Simulation summary

1. ZnSbF5 (C2/c, no. 15): r2SCAN shifted to the HSE06 gap b-axis refractive index at 589 nm 1.60, refractive index for 589 nm light polarised at an angle of 23° to the a-axis 1.64, principal index of refraction at λ = 589 nm with vibration direction 43° from c 1.67
2. MgScInBr6 (P312, no. 149): r2SCAN+rVV10 shifted to the HSE06 gap real part of the refractive index at 589 nm with the electric field perpendicular to c 2.07, RI at 589 nm (along c) 2.10
3. SrBiCuS3 (Cmcm, no. 63): r2SCAN shifted to the HSE06 gap with spin–orbit coupling real part of the refractive index for E ∥ a at 589 nm 3.45, b-axis refractive index at 589 nm 3.27, RI at 589 nm (along c) 4.03
4. GdTa7O19 (P-6c2, no. 188): r2SCAN shifted to the HSE06 gap real part of the refractive index at 589 nm with the electric field perpendicular to c 2.19, RI at 589 nm (along c) 2.26
5. K4Cu3(HAsO4)2(AsO4)2 (P2_1/c, no. 14): r2SCAN shifted to the HSE06 gap b-axis refractive index at 589 nm 1.69, refractive index for 589 nm light polarised at an angle of 14° to the a-axis 1.71, principal index of refraction at λ = 589 nm with vibration direction 14° from c 1.74
6. Zn2PCl (I-42d): r2SCAN shifted to the HSE06 gap real part of the refractive index at 589 nm with the electric field perpendicular to c 2.42, RI at 589 nm (along c) 2.52
7. Sr8Sb5Br (I-4): r2SCAN+rVV10 shifted to the HSE06 gap real part of the refractive index at 589 nm with the electric field perpendicular to c 3.89, RI at 589 nm (along c) 3.87
8. SrN2I2 (C2/m, no. 12): r2SCAN shifted to the HSE06 gap with spin–orbit coupling principal index of refraction at λ = 589 nm with vibration direction 5° from c 1.72, b-axis refractive index at 589 nm 1.75, refractive index at 589 nm nearly normal to the bc plane 1.80
9. SrMg3(CO3)4 (R32, no. 155): r2SCAN shifted to the HSE06 gap real part of the refractive index at 589 nm with the electric field perpendicular to c 1.69, RI at 589 nm (along c) 1.52
10. Cu6NbVTe8 (P-42m, no. 111): r2SCAN+rVV10 shifted to the HSE06 gap real part of the refractive index at 589 nm with the electric field perpendicular to c 4.31, RI at 589 nm (along c) 4.58
11. K3LaY2Te6 (C2/m): r2SCAN shifted to the HSE06 gap with spin–orbit coupling index of refraction at 589 nm for light polarized perpendicular to the ab-plane 2.56, b-axis refractive index at 589 nm 2.86, real part of the refractive index for E ∥ a at 589 nm 2.86
12. Cd2SnBr6 (C2/m): r2SCAN+rVV10 shifted to the HSE06 gap refractive index for 589 nm light polarised at an angle of 34° to the a-axis 2.17, b-axis refractive index at 589 nm 2.22, principal index of refraction at λ = 589 nm with vibration direction 44° from c 2.26
13. K2PbHgI4 (C2/m, no. 12): r2SCAN+rVV10 shifted to the HSE06 gap refractive index for 589 nm light polarised at an angle of 13° to the a-axis 2.25, b-axis refractive index at 589 nm 2.29, principal index of refraction at λ = 589 nm with vibration direction 32° from c 2.31
14. Rb5Hf2F13 (C2/m, no. 12): r2SCAN shifted to the HSE06 gap principal index of refraction at λ = 589 nm with vibration direction 18° from c 1.44, refractive index for 589 nm light polarised at an angle of 10° to the a-axis 1.45, b-axis refractive index at 589 nm 1.45
15. C16H12F3NO4 (P-1, no. 2): r2SCAN+rVV10 shifted to the HSE06 gap refractive index for 589 nm light polarised at an angle of 26° to the a-axis 1.55, 589 nm refractive index along an indicatrix axis inclined at 41° to b 1.86, principal index of refraction at λ = 589 nm with vibration direction 31° from c 2.56
16. TaV(PO4)3 (R3c, no. 161): r2SCAN+U shifted to the HSE06 gap real part of the refractive index at 589 nm with the electric field perpendicular to c 1.84, RI at 589 nm (along c) 1.83
17. TlMnFe2Cl8 (P1): r2SCAN+U+rVV10 shifted to the HSE06 gap principal index of refraction at λ = 589 nm with vibration direction 41° from c 1.99, refractive index for 589 nm light polarised at an angle of 51° to the a-axis 1.99, 589 nm refractive index along an indicatrix axis inclined at 39° to b 2.01
18. ZnGeTeO6 (P-31c, no. 163): r2SCAN shifted to the HSE06 gap real part of the refractive index at 589 nm with the electric field perpendicular to c 1.98, RI at 589 nm (along c) 1.90
19. C4H6AgN3 (I-42d, no. 122): r2SCAN+rVV10 shifted to the HSE06 gap real part of the refractive index at 589 nm with the electric field perpendicular to c 1.81, RI at 589 nm (along c) 1.76
20. MgAl2VO6 (P1, no. 1): r2SCAN+U shifted to the HSE06 gap principal index of refraction at λ = 589 nm with vibration direction 33° from c 1.93, 589 nm refractive index along an indicatrix axis inclined at 24° to b 1.97, refractive index for 589 nm light polarised at an angle of 23° to the a-axis 2.05
21. α-HgI2 (P4_2/nmc, no. 137): r2SCAN shifted to the HSE06 gap with spin–orbit coupling real part of the refractive index at 589 nm with the electric field perpendicular to c 2.65, RI at 589 nm (along c) 2.73 [measured: refractive index = 2.748 (single crystal, at 589 nm, in the basal plane, 298 K), refractive index = 2.455 (single crystal, at 589 nm, along c, 298 K)]
22. Cs2Mn(CO3)2 (R-3m): r2SCAN+U shifted to the HSE06 gap real part of the refractive index at 589 nm with the electric field perpendicular to c 1.74, RI at 589 nm (along c) 1.59
23. Pb3MnBr8 (C222, no. 21): r2SCAN+U+rVV10 shifted to the HSE06 gap real part of the refractive index for E ∥ a at 589 nm 2.32, b-axis refractive index at 589 nm 2.21, RI at 589 nm (along c) 2.39
24. Na3Mn2TaS6 (C2/m, no. 12): r2SCAN shifted to the HSE06 gap refractive index for 589 nm light polarised at an angle of 45° to the a-axis 2.91, b-axis refractive index at 589 nm 3.46, principal index of refraction at λ = 589 nm with vibration direction 27° from c 3.08
25. C28H24CoN18 (P-1, no. 2): r2SCAN+rVV10 shifted to the HSE06 gap refractive index for 589 nm light polarised at an angle of 27° to the a-axis 1.61, principal index of refraction at λ = 589 nm with vibration direction 25° from c 1.66, 589 nm refractive index along an indicatrix axis inclined at 27° to b 1.81
26. K2Ni2CoO6 (C2/m, no. 12): r2SCAN+U shifted to the HSE06 gap RI at 589 nm (along c) 2.07, n(589 nm) for E ⊥ bc 2.56, b-axis refractive index at 589 nm 2.87
27. C9H18N2O2 (P-1, no. 2): r2SCAN+rVV10 shifted to the HSE06 gap principal index of refraction at λ = 589 nm with vibration direction 46° from c 1.52, principal index of refraction at λ = 589 nm with vibration direction 47° from c 1.63, 589 nm refractive index along an indicatrix axis inclined at 22° to b 1.67
28. Mg2NbPd3Sb3 (Cc, no. 9): r2SCAN shifted to the HSE06 gap b-axis refractive index at 589 nm 4.47, index of refraction at 589 nm for light polarized perpendicular to the ab-plane 4.45, real part of the refractive index for E ∥ a at 589 nm 4.40
29. Cs2Ni3F8 (C2/m, no. 12): r2SCAN+U shifted to the HSE06 gap n(589 nm) for E ⊥ bc 1.50, RI at 589 nm (along c) 1.51, b-axis refractive index at 589 nm 1.52
30. Ba2SI2 (R-3m, no. 166): r2SCAN+rVV10 shifted to the HSE06 gap real part of the refractive index at 589 nm with the electric field perpendicular to c 2.04, RI at 589 nm (along c) 2.03
31. Ba3MgPtO6 (R-3c, no. 167): r2SCAN shifted to the HSE06 gap real part of the refractive index at 589 nm with the electric field perpendicular to c 2.11, RI at 589 nm (along c) 2.17
32. RbTl2PaSe4 (P2/m, no. 10): r2SCAN shifted to the HSE06 gap with spin–orbit coupling refractive index n for 589 nm light polarised almost normal to the a–b plane 2.74, b-axis refractive index at 589 nm 2.97, refractive index for 589 nm light polarised at an angle of 8° to the a-axis 3.23